Q: What does rVV10 give for Ga2Al3Se8 (C2/m, no. 12)?
A: The density of states N(E) averaged over approximately EF ± 0.4 eV is 0.282 states/eV per atom.

Task: estimate the r2SCAN+D3(BJ)-ATM result for ZrSe (P4/nmm, no. 129).
Answer: density of states N(E) averaged over approximately EF ± 0.4 eV 0.558 states/eV per atom

Q: What does GGA-PBEsol give for InNiSe2 (P-6m2, no. 187) (remark: doubtful)?
A: The density of states N(E) averaged over approximately EF ± 0.4 eV is 0.733 states/eV per atom.

Q: What does DFT-LDA give for Ge2S3Te (Pmn21, no. 31) (using the Sn2S3Te cell parameters)?
A: The density of states N(E) averaged over approximately EF ± 0.4 eV is 0.477 states/eV per atom.

Q: What does r²SCAN give for Ta5V (P2/m, no. 10)?
A: The density of states N(E) averaged over approximately EF ± 0.4 eV is 1.359 states/eV per atom.

Q: What does GGA-PBEsol give for Sc4TiVNi6 (C2/m) (at 15 GPa)?
A: The density of states N(E) averaged over approximately EF ± 0.4 eV is 0.867 states/eV per atom.

Q: What does PBEsol+SOC give for Fe2Co (C2/m)?
A: The density of states N(E) averaged over approximately EF ± 0.4 eV is 0.708 states/eV per atom, the maximum atom-resolved spin moment is 2.550 μB and the maximum absolute site-resolved orbital moment m_orb is 0.072 μB.

Q: What does r²SCAN give for LiCo6P4 (P-6m2, no. 187)?
A: The density of states N(E) averaged over approximately EF ± 0.4 eV is 0.520 states/eV per atom.

Task: estimate the mBEEF result for NiZnAs (F-43m, no. 216).
Answer: density of states N(E) averaged over approximately EF ± 0.4 eV 0.380 states/eV per atom

Q: What does GGA-PBEsol give for BaPdGe3 (Fmm2, no. 42)?
A: The density of states N(E) averaged over approximately EF ± 0.4 eV is 0.341 states/eV per atom.

Task: estimate the GGA-PBEsol result for HfAgGa (Amm2, no. 38).
Answer: density of states N(E) averaged over approximately EF ± 0.4 eV 0.538 states/eV per atom, GH 64.22 GPa, VRH-averaged elastic modulus E 165.7 GPa, highest zone-center phonon frequency of the computed cell 224.9 cm^-1, free-carrier plasma energy averaged over all directions 4.471 eV and product of resistivity and electron mean free path, averaged over directions 12.93 10⁻¹⁶ Ω m²

Task: estimate the OFR2 result for Ru2Ge (Immm).
Answer: density of states N(E) averaged over approximately EF ± 0.4 eV 0.966 states/eV per atom